Calculated properties

Formula, Symmetry, System, Theory, Remark, Result
monoclinic HfO2, P21/c, "Sc on Hf's site next to W on Hf's site, charge 0, spin 1/2, about C1 symmetry, nucleus: O with 1 W at 2.13 Å and 3 Hf at 2.17 to 2.28 Å, 2.13 Å from the atom with the most spin", DFT-HSE06, -, isotropic part of the ¹⁷O hyperfine tensor -0.42 MHz; A_dip(¹⁷O) (A∥ = A_iso + 2A_dip) -5.10 MHz; C_Q(¹⁷O) -2.46 MHz; asymmetry parameter η 0.14; net spin within the atom's Voronoi cell 0.038 electrons; l = 1 component of the spin population in the atom's PAW sphere 0.012 electrons
aqueous equilibrium [Sc(H2O)7]³⁺ + C10H12N2O8⁴⁻ ⇌ [Sc(C10H12N2O8)(H2O)]⁻ + 6 H2O, -, "ligand, in any protonation state: ethylenediaminetetraacetate", r2SCAN-D4/SMD//B3LYP-D4 with 12 explicit outer waters, the same calculation in ωB97M-V/SMD missed its lab check; the method's mean absolute error on like measurements is 2.9 log units; a structure keeps a stray imaginary mode, log stability constant (log₁₀ K) at 25 °C 43.4
"defective anatase TiO2 (12 f.u. cell, 4 Ti → P, 1 Ti vacancy)", -, "most stable of the configurations tested, unstressed, P1 space group, axes in the ideal anatase setting with a ≤ b", DFT (LDA), the same calculation in PBEsol on the r2SCAN+rVV10 structure missed its lab check; the anatase cell is partly reconstructed, optical dielectric constant along the a axis 4.85; optical dielectric constant along the b axis 4.82; optical-frequency dielectric constant for E ∥ c 4.59
amorphous indium gallium zinc oxide with an atomic ratio of In:Ga:Zn = 2:1:3, -, "O atom (neighbours Ga at 1.90 Å (which has 4 O), Zn at 2.00 Å (4 O), Zn at 2.08 Å (4 O), In at 2.45 Å (6 O), Zn at 2.50 Å (5 O)), pristine, quenched model 4, 1 eV broadening, energies calibrated against the measured ZnO peak", r2SCAN with a full core hole, not checked against measurements; a learned potential made the glass, cross section at the 1st of 2 maxima in the O K-edge NEXAFS spectrum 1.43 Mb; O K-edge absorption cross section at the 2nd of 2 peaks 0.91 Mb
Ti solute atom at the Σ3 (112) symmetric tilt grain boundary about [1-10] in fcc Rh, -, area per solute atom of 0.71 nm², DFT-r2SCAN, this method missed its lab check, "impurity segregation energy from substitutional solution in bulk rhodium, energetically most favourable site (negative if bound) -0.10 eV"
Ir, #225, "kink in the {100}-microfaceted close-packed step (A step) on the (111) surface, modeled as a stepped and kinked (15 13 23) surface, not reconstructed, inter-kink distance = 12.2 Å, terrace width = 8.9 Å", DFT-PBEsol, the same calculation in r2SCAN+rVV10 missed its lab check; not converged with the slab's thickness or the k-mesh, E_kink 288 meV; inverse linear density of thermal kinks estimated at 25 °C with no kink–kink interaction 10000 nm; inverse linear density of thermal kinks estimated at 200 °C with no kink–kink interaction 160 nm; inverse linear density of thermal kinks estimated at 400 °C with no kink–kink interaction 20 nm
hydrogen-covered silicon (001)-2×1 surface containing nonrebonded SB steps, -, "reaction SnH4(g) + H* → SnH3* + H2(g) (exchange with a surface group; the molecule's Sn atom gives one of its own H atoms to the leaving group, and takes the surface's) at a surface Si atom at a step's edge, 4.73 nm² slab cell", RPBE//r2SCAN+rVV10, not checked against measurements, "pre-reaction adsorption energy, negative when bound 0.18 eV; energy of the separated products relative to the separated reactants 0.09 eV; E(adsorbed products) − E(separated reactants), before desorption 0.18 eV; E_des of the gaseous product -0.09 eV"
the reaction SiH3Cl* → SiH3* + Cl* on Si-terminated tetragonal MoSi2(112) precovered with 3.6 (Cp) per nm², -, 1.65 nm² cell, optB88-vdW//rev-vdW-DF2, "the same calculation in rev-vdW-DF2 missed its lab check on clean surfaces' barriers; the barrier may be too high, as the path starts above the reactants' lowest state; the layer rearranges into a higher form than its reference, and a lower one may exist; the search may have missed a lower arrangement of the layer; the clean surface's cell may differ in width", "E_TS(covered) − E_TS(clean), both relative to the gas phase 0.88 eV"
a Ge vacancy near the interface of SiO2 on Si0.5Ge0.5(001) strained to Si, -, "6.2 Å into the Si0.5Ge0.5 from interface 2, at a site bonded to 2 Ge + 2 Si, Fermi level at the VBM of Si0.5Ge0.5, against Ge", DFT-HSE06, one site in one model; not converged with the cell's size; not checked against measurements, formation energy of the defect with charge q = +1 3.62 eV; formation energy of the defect with charge q = -1 3.50 eV; formation energy of the defect with charge q = -2 3.94 eV
amorphous In-Zn oxide (In:Zn = 1:5), -, "9 O atoms (those within 4 Å of the defect) at interstitial H (charge -1; as H on metal; nearest metals Zn at 1.6 Å, In at 1.9 Å, Zn at 2.2 Å, Zn at 3.1 Å and In at 3.2 Å)", DFT-r2SCAN, "not checked against measurements; a learned potential made the glass; usually not the lowest form at this charge; includes a lasting rearrangement of the glass; without the cell's charged background, about 0.2 eV higher per unit of positive charge", initial-state ⟨E_B(defect) − E_B(no defect)⟩ for the O 1s level of the same atoms 0.05 eV
Si etch reaction in which HF(aq) and H3O⁺(aq) cleave the Si-Si bond of the model cluster Si(SiH3)2F-SiH3, -, "explicit solvation by 3 extra waters, 1 molar etchant in preassociated form, associative channel", r2SCAN-D4/SMD//B3LYP-D4, this method missed its lab check, largest free energy barrier at 25 °C measured from the reactants or any preceding minimum 132.2 kJ/mol; log10 of the pseudo-first-order Eyring rate constant per bond in s⁻¹ at 25 °C and 1 mol/L preassociated etchant -10.4
monoclinic Ga2O3, -, "pair made of a F substitutional on O and a Fe substitutional on Ga, minimum-energy configuration at every charge state", DFT-HSE06, the supercell may bias an open shell's anisotropy; not checked against measurements, "lowest principal value of the force dipole tensor at defect charge q = 0 (positive when it dilates the crystal) 5.0 eV; median of the three elastic dipole tensor eigenvalues for the defect with charge 0 (positive when the crystal tends to expand) 6.1 eV; P_1 in the 0 charge state (elastic dipole principal values ordered P_1 ≥ P_2 ≥ P_3, positive for dilatation of the crystal) 8.5 eV"
Ru1 Si1, #221, "shear plane (110), shear direction [001], constant isotropic confining pressure 4 GPa, all other stresses relaxed, stress and strain zeroed after pressurization", DFT-r2SCAN, -, strain normal to the shear plane at 1.4% shear strain 0.0 %; strain normal to the shear plane at 3.5% shear strain 0.0 %; strain normal to the shear plane at 7% shear strain 0.3 %; strain normal to the shear plane at 10.5% shear strain 1.0 %
Si2 Zr1, #63, "Zn substitutional on Si, most stable of the symmetry-inequivalent sites", PBEsol on r2SCAN geometries, not checked against measurements, "defect formation energy of dissolved Zn, chemical potentials fixed by bulk Zn and bulk Si 0.27 eV"
monoclinic ZrO2, -, "Ni substitutional on Zr, charge +2, spin 1, about C1 symmetry, nucleus: O with 1 Ni at 2.00 Å and 3 Zr at 2.19 to 2.66 Å, 2.93 Å from the atom with the most spin", DFT-HSE06, "a lower, rearranged state exists", isotropic part of the ¹⁷O hyperfine tensor -7.29 MHz; A_dip(¹⁷O) (A∥ = A_iso + 2A_dip) -6.10 MHz; C_Q(¹⁷O) -5.58 MHz; asymmetry parameter η 0.41; net spin within the atom's Voronoi cell 0.083 electrons; s-projected spin magnetization within the atom's PAW sphere 0.002 electrons
amorphous indium gallium zinc oxide with an atomic ratio of In:Ga:Zn = 1:1:4, -, "Zn atom (bonded to 4 O; 3.29 Å from the defect) at interstitial H (charge -1; as a hydroxyl; nearest metals Zn at 2.5 Å, Zn at 2.5 Å, Zn at 2.5 Å, Zn at 2.8 Å and Ga at 3.2 Å)", LAK on r2SCAN geometries, "such values missed their lab check; a learned potential made the glass; it may ionize in a larger cell; metals trap two of the electrons, and in HSE06 such forms are almost never as stable as charge +1", ⁶⁷Zn quadrupolar coupling constant C_Q 18.9 MHz
Zn diffusion along the bcc Mo Σ5[001](310) STGB, -, -, DFT-PBEsol, the same calculation in r2SCAN missed its lab check, Zn interstitial(cy) migration barrier along [001] 1.17 eV; Zn interstitial(cy) migration barrier along [1-30] 1.17 eV
bare wurtzite ZnO(10-10), -, "ordered monolayer of the carboxylic acid C12H22O2 (R-COOH → RCOO* + H*, R = undec-10-enyl, H* on a surface anion), 4.47 molecules per nm², 3 per cell", BEEF-vdW on rev-vdW-DF2 geometries, not checked against measurements, reaction energy per molecule relative to the uncoated surface and gas-phase molecules (negative = favorable) -2.55 eV
zircon-type HfSiO4, -, "pair made of a P substitutional on Si and an Y substitutional on Hf, charge -1, spin 1/2, about C1 symmetry, nucleus: O with 1 P at 1.68 Å and 2 Hf at 2.11 to 2.18 Å, 1.68 Å from the atom with the most spin", DFT-HSE06, this charge is never the stable one, isotropic part of the ¹⁷O hyperfine tensor -138 MHz; A_dip(¹⁷O) (A∥ = A_iso + 2A_dip) -26.2 MHz; C_Q(¹⁷O) -4.23 MHz; asymmetry parameter η 0.69; net spin within the atom's Voronoi cell 0.165 electrons; s-projected spin magnetization within the atom's PAW sphere 0.015 electrons
vitreous CaMgSi2O6, -, "reaction Mg-O + HF → Mg-F + H-O of one molecule with one Mg-O bond, at one 2 Å bond picked for a low transition state, with the attacked Mg bonded to 5 O, and the leaving O to 1 Si, 2 Mg and 1 Ca at angles of 93°, 113° and 118° to the bond, in the product", r2SCAN+rVV10, a learned potential made the glass; other bonds change too; the molecule splits at another bond first; the attacked bond doesn't fully break, partial charge of the attacked magnesium from Bader analysis 1.70 e; AIM charge on the departing oxygen atom -1.54 e; Bader charge of the fluorine from the molecule -0.86 e; partial charge (Bader) on the transferred H 0.66 e
vapor-phase conversion of Si(CH3)3(OCH3) and Al(CH3)3 into Si(CH3)4 and Al(CH3O)(CH3)2 by exchange of ligands, -, -, ωB97X-D3(BJ), -, "Δ_rS(298 K, 1 bar) -17.9 J/(mol K); reaction zero-point energy change ΔE_ZPE 4.1 kJ/mol"
reaction Co(tmeda)Cl2* → CoCl2* + tmeda* on Si-terminated CoSi2(111) precovered with 6.1 I per nm², -, "1.49 nm² cell, tmeda: tetramethylethylenediamine", harmonic transition-state theory on optB88-vdW//rev-vdW-DF2, "the same calculation in rev-vdW-DF2 missed its lab check on clean surfaces' barriers; an adsorbed state may be short-lived; the layer rearranges into a higher form than its reference, and a lower one may exist; the search may have missed a lower arrangement of the layer; getting through the layer probably has a higher barrier; may be too fast, as any rise to the separated fragments isn't counted", log10(k_f/s⁻¹) at 200 °C 8.0; log10(k_f/s⁻¹) at 300 °C 8.9; log10(k_f/s⁻¹) at 400 °C 9.6
tungsten interstitial in amorphous Zr2Al2O7, -, "charge q = +5, average of all cells", r2SCAN+rVV10 on r2SCAN geometries, not checked against measurements; a learned potential made the glass; a saddle is unconfirmed; a lower path may be missing, "effective migration barrier over 10 Å, measured from the lowest site 8.00 eV"
zinc blende BAs, -, Sc substitutional on B, G₀W₀@r2SCAN + r2SCAN relaxation energies, not converged with the cell's size; less sure for a partly filled d or f shell; a charge may not be stable; not checked against measurements, (2+/+) CTL above the VBM 0.06 eV